Calculated properties

Al2MgS2Te2 (C2, no. 5) by HSE06 hybrid DFT => computed minimum direct band gap 2.67 eV
PtCu7 (Fm-3m) by r2SCAN meta-GGA => incompressibility 178 GPa
F3Tl (Pnma, no. 62) by r2SCAN+rVV10 => magnetic moment 0.00 μB per atom
B2LaRu2 (Fddd, no. 70), (111) facet by r2SCAN+rVV10 => vacuum work function 2.99 eV
Al2Ti7O15 (C2/m) by r2SCAN meta-GGA => mass per unit volume 4.17 g/cm³, energy above the convex hull of competing phases 5 meV per atom, E_coh 6.70 eV/atom, density of states at the Fermi level 0.28 per eV per atom
Mo3TcV4 (Pmmm, no. 47), (211) facet by r2SCAN meta-GGA => vacuum work function 4.23 eV
CaSi8Te24Y7 (P312, no. 149) by r2SCAN+rVV10 => volume 32.9 Å^3/atom
Tc3W2 (P42/mnm, no. 136) by r2SCAN meta-GGA => volume 15.1 Å^3/atom